compound; case; theory; remark; quadrupole coupling C_Q of ⁷¹Ga [MHz]
a-InGaZnO4 at a low density of 5.24 g/cm³; Ga atom (bonded to 4 O at 1.82 to 1.87 Å), quenched, defect-free, sample ID 1; HSE06 on r2SCAN geometries; "such values missed their lab check; a learned potential made the glass"; 13.3